First-principles data

compound, case, method, remark, calculated mean energy of the Sb s level in the gap (above the valence band edge) [eV], calculated bottom of the Sb s level in the gap (above the valence band edge) [eV], calculated top of the Sb s level in the gap (above the valence band edge) [eV], filling of the Sb s level in the gap [%], share on Sb of the Sb s level in the gap [%]
InGaZnO4 (R3m) with Sb on 11.1% of the Zn sites (1.4×10²¹ cm⁻³), "crystal with Ga and Zn in separate layers, periodic array of neutral dopants, at the undoped r2SCAN lattice, no spin-orbit coupling", r²SCAN, not checked against measurements, 1.38, 1.20, 1.44, 100, 29
InGaZnO4 in the R3m structure with 11.1% Sb occupancy of the Ga positions (dopant density 1.4×10²¹ cm⁻³), "Ga and Zn on separate crystal planes, periodically arranged neutral dopants, cell fixed to the undoped r2SCAN one, spin-orbit interaction omitted", LAK on r²SCAN geometries, not checked against measurements, 1.75, 1.42, 1.87, 100, 31
beta-Ga2O3 (C2/m) containing 1.6×10²¹ antimony atoms per cubic centimeter in place of 4.17% of its gallium atoms, "neutral dopants periodically arranged on Cs sites with 6-fold oxygen coordination, undoped lattice constants from r2SCAN, SOC omitted", LAK on r²SCAN geometries, "not checked against measurements; another form is close in energy, and other methods may prefer it", 2.50, 2.25, 2.59, 100, 36
InGaZnO4 in the R3m structure with 11.1% Sb occupancy of the In positions (dopant density 1.4×10²¹ cm⁻³), "Ga and Zn on separate crystal planes, periodically arranged neutral dopants, cell fixed to the undoped r2SCAN one, spin-orbit interaction omitted", HSE06 on r²SCAN geometries, not checked against measurements, 2.09, 2.02, 2.16, 100, 33
R3m InGaZnO4 with Sb substituted for 4% of the Ga atoms (4.9×10²⁰ cm⁻³), "Ga and Zn on separate crystal planes, periodically arranged neutral dopants, cell fixed to the undoped r2SCAN one, spin-orbit interaction omitted", r²SCAN, not checked against measurements, 1.59, 1.50, 1.65, 100, 28
R3m InGaZnO4 with Sb substituted for 6.25% of the Ga atoms (7.7×10²⁰ cm⁻³), "Ga and Zn on separate crystal planes, periodically arranged neutral dopants, cell fixed to the undoped r2SCAN one, spin-orbit interaction omitted", TASK on r²SCAN geometries, not checked against measurements, 1.91, 1.71, 1.96, 100, 32
R3m InGaZnO4 with Sb substituted for 6.25% of the Zn atoms (7.7×10²⁰ cm⁻³), "crystalline, Ga and Zn in distinct layers, ordered neutral dopants, lattice constants fixed at pristine r2SCAN values, dopant site symmetry m, SOC neglected", TASK on r²SCAN geometries, not checked against measurements, 1.40, 1.29, 1.43, 100, 30
In2O3 (Ia-3) with Sb on 6.25% of the In sites (1.9×10²¹ cm⁻³), "periodic array of neutral dopants, site beside 6 O, at the undoped r2SCAN lattice, no spin-orbit coupling", r²SCAN, not checked against measurements, 2.12, 1.90, 2.26, 100, 30